Calculated properties

a 5-layer stack of BN in Ab Bc Ab Bc Ab stacking (sites lettered from the bottom, anions in capitals) was studied in LDA (remark: not checked against measurements), where its lattice constant (fixed at the lone layer's) equals 2.489 Å, its electrostatic potential step (vacuum above minus below) equals 0.0 mV and its out-of-plane 2D polarization (positive upward) equals 0.000 pC/m.

Within optB86b-vdW, a 5-layer stack of WSe2 in AbA BcB CaC AcA CaC stacking (sites lettered from the bottom, anions in capitals) (remark: not checked against measurements) is found to have a lattice constant (fixed at the lone layer's) of 3.297 Å, an interlayer binding energy (per interface) of 25.13 meV/Å², an electrostatic potential step (vacuum above minus below) of -101.6 mV and an out-of-plane 2D polarization (positive upward) of -0.900 pC/m.

Within optB86b-vdW, a 6-layer WS2 slab with the stacking sequence AbA BcB AbA BcB AbA BcB (sites lettered from the bottom, anions in capitals) (remark: not checked against measurements) is found to have a lattice constant (fixed at the lone layer's) of 3.168 Å, an interlayer binding energy (per interface) of 25.13 meV/Å², an electrostatic potential step (vacuum above minus below) of -57.4 mV and an out-of-plane 2D polarization (positive upward) of -0.508 pC/m.

monolayer α-In2Se3 (tetrahedral side up) sliding over monolayer α-In2Se3 (tetrahedral side down) from the AbBcA BaCcB to the AbBcA CbAaC configuration (under a vertical pressure of 1 GPa, sites lettered from the bottom, anions in capitals) was studied in rev-vdW-DF2 (remark: not checked against measurements; a layer's own planes slip at some shifts, so it may keep its form only by symmetry), where its lattice constant (fixed at the lone layer's) equals 4.057 Å, its change in the electrostatic potential step (vacuum above minus below) equals -83.5 mV and its switchable 2D polarization (half the magnitude of the change in the vertical dipole per area) equals 0.370 pC/m.

an antiparallel bilayer of MoSe2 on WSe2 sliding from AbA BaB to AbA CbC stacking (sites lettered from the bottom, anions in capitals, strained to a common lattice) was studied in LDA (remark: not checked against measurements), where its lattice constant equals 3.248 Å, its change in the electrostatic potential step (vacuum above minus below) equals 3.2 mV, its switchable 2D polarization (half the magnitude of the change in the vertical dipole per area) equals 0.014 pC/m, its sliding barrier (out of AbA BaB stacking) equals 38.31 meV per unit cell, its sliding barrier per area (out of AbA BaB stacking) equals 4.192 meV/Å² and its sliding barrier (out of AbA CbC stacking) equals 2.28 meV per unit cell.

Within optB86b-vdW, a sliding parallel H-MoTe2 bilayer (initial stacking AbA BcB, final stacking AbA CaC) (at +4% biaxial strain, sites lettered from the bottom, anions in capitals) (remark: not checked against measurements) is found to have a lattice constant (fixed at the lone layer's with this strain) of 3.659 Å, a change in the electrostatic potential step (vacuum above minus below) of 151.6 mV, a switchable 2D polarization (half the magnitude of the change in the vertical dipole per area) of 0.671 pC/m, a 2D elastic constant C11 of one layer of 66.0 N/m and a 2D elastic constant C12 of one layer of 16.3 N/m.

Within rev-vdW-DF2, a stack of MoS2, MoS2 and WS2 (bottom to top) in AbA CaC BcB stacking (sites lettered from the bottom, anions in capitals, strained to a common lattice) (remark: not checked against measurements) is found to have a lattice constant of 3.166 Å, an interlayer binding energy (per interface) of 22.63 meV/Å², an electrostatic potential step (vacuum above minus below) of 161.5 mV and an out-of-plane 2D polarization (positive upward) of 1.430 pC/m.

4-layer MoSe2 with AbA CaC AbA BaB stacking (sites lettered from the bottom, anions in capitals) was studied in LDA (remark: not checked against measurements), where its lattice constant (fixed at the lone layer's) equals 3.244 Å, its electrostatic potential step (vacuum above minus below) equals 0.5 mV and its out-of-plane 2D polarization (positive upward) equals 0.004 pC/m.

Within PBEsol, an α-In2Se3-type monolayer of In2S3 (at -4% biaxial strain, relaxed from a polar start, fourfold metal below and sixfold above) (remark: not checked against measurements; another form is lower than the polar one) is found to have a lattice constant of 3.706 Å, a thickness between its outer atomic planes of 6.56 Å, a height of the middle anion above the metals' mean of 0.364 Å, an out-of-plane 2D polarization (positive upward) of -13.62 pC/m, an electrostatic potential step (vacuum above minus below) of -1.538 V and a mean in-plane 2D stress (positive if tensile) of -5.14 N/m.

Within r2SCAN+rVV10, a stack of two identically oriented MoS2 monolayers gliding from the AbA BcB to the AbA CaC arrangement (under a vertical pressure of 0.5 GPa, sites lettered from the bottom, anions in capitals) (remark: not checked against measurements) is found to have a lattice constant (fixed at the lone layer's) of 3.171 Å, a change in the electrostatic potential step (vacuum above minus below) of 124.3 mV, a switchable 2D polarization (half the magnitude of the change in the vertical dipole per area) of 0.550 pC/m, a sliding barrier of 17.31 meV per unit cell, a sliding barrier per area of 1.988 meV/Å² and a peak interlayer shear stress of 546 MPa.